Calculated properties

Formula; Space group; Functional; Remark; Result
tetragonal ordered Hf0.5Zr0.5O2; No. 115; GW (G₀W₀@PBEsol); -; theoretical direct band gap 6.142 eV
hexagonal HgMn4Pb; No. 187; PBEsol; not the ground state; "mass per unit volume 10.66 g/cm^3; average nearest-neighbor distance 2.635 Å; cell length a 4.534 Å; cell parameter along the c axis 5.494 Å; first-shell ⟨d⟩ at the Mn site 2.813 Å"